Computed values

compound  symmetry  system  theory  remark  result
Hf₂PtS₆  P-3m1  Hf_Pt (q = 0) center, relative to the pure elements, supercell of 36 atoms  SevenNet-0+D3(BJ) (machine-learned potential)  -  E_f -2.91 eV
NdP  Fm-3m  (001) surface, 5.8 Å film  GGA-PBEsol  doubtful  work function Φ 3.59 eV
LiBaGaP2  C2/m  (100) surface, 10.8 Å film  GAM  -  IP 3.29 eV
Li₂H₄O₂BrI  Pmm2  V_H (q = 0) center (site 1 of 2), simulation box of 40 atoms  DFT-LDA  -  net spin magnetisation per cell 1 μ_B; largest single-site spin moment (m_max) 0.266 μ_B
Ru₄Ir₄Ni  I4/mmm  (001) facet, 7.5 Å thick film  GGA-PBEsol  -  surface energy σ 3.31 J m⁻²
Ti3Nb2Ge3  P63/mcm  neutral Nb-on-Ti antisite, 32-atom cell, from the pure elements  HSE  doubtful: it includes the strain energy of another functional's geometry  E_f 0.43 eV
ordered Hg₀.₆Zn₀.₄Te  R3m  (11-20) facet, 9.0 Å thick film  GGA-PBEsol  -  surface energy σ 0.20 J m⁻²
Pd₂Au₃Sn₂  C2/m  (010) facet, 3.5 Å thick film  HSE12s  doubtful: it includes the strain energy of another functional's geometry  surface energy σ 0.94 J m⁻²
Cu₂₁Si₂Ge  Immm  -  PET-MAD-S 1.6 (machine-learned potential)  -  volume per atom 11.7 Å3/atom
La₃Pd  Cmcm  -  OFR2  -  average DOS within approximately ±0.4 eV of the Fermi level 1.361 states/eV per atom
Pd₄CrCu₁₁  Amm2  short dopant–dopant distance  r²SCAN  -  d_min(Cr–Cr) 2.754 Å
ScZrCu₄Ga₂  P-6m2  (11-20) facet, 6.2 Å thick film  PET-MAD-S 1.6 (machine-learned potential)  -  surface energy σ 1.75 J m⁻²
AgCuNiSn  Ama2  (100) facet, 8.7 Å thick film  GGA-PBEsol  -  surface energy σ 1.09 J m⁻²
Pb₃CdSnS₅  R3m  (11-20) facet, 6.1 Å thick film  GGA-PBEsol  -  surface energy σ 0.49 J m⁻²
CGe₃  Pmmn  -  HSE  -  average DOS within approximately ±0.4 eV of the Fermi level 0.026 states/eV per atom
Na₂ScO₆I  R-3  -  r²SCAN  -  CBM effective mass 0.70 m0
ZrPt₄S₅Se₅  Cm  -  r2SCAN+D3(BJ)  -  a 30.83 Å; b 3.647 Å; c-axis lattice parameter 5.630 Å; ρ_calc 7.487 g/cm³; mean nearest-neighbour distance 2.449 Å; lattice angle β of the conventional cell 91.26 degrees
ordered InTa₀.₅Nb₀.₅N₂  P-6m2  V_In (q = 0) center, relative to the pure elements, supercell of 32 atoms  GGA-PBEsol  -  E_f -1.15 eV
MgHg₂S₃  Cmc2₁  -  r2SCAN+rVV10+SOC  -  CBM effective mass 0.14 m0
V₅CoPt₄  P4/mmm  (110) facet, 7.5 Å thick film  GGA-PBEsol  -  surface energy σ 2.99 J m⁻²
HfCuGe₂  P4/nmm  (100) facet, 7.5 Å thick film  DFT-LDA  -  average DOS within approximately ±0.2 eV of the Fermi level 0.632 states/eV per atom
Mg₅Bi  -  slab model of the (10-10) surface, approximately 8 Å in thickness, {11-20}-oriented with respect to the parent hexagonal axes  HSE  -  calculated band gap 0.00 eV
Ba19LaAu8Bi4  C2/m  -  r²SCAN  -  calculated energy gap between occupied and unoccupied states 0.000 eV
Au₃In₃Sn₂  Pmm2  (110) facet, 7.1 Å thick film  GGA-PBEsol  -  average DOS within approximately ±0.2 eV of the Fermi level 0.491 states/eV per atom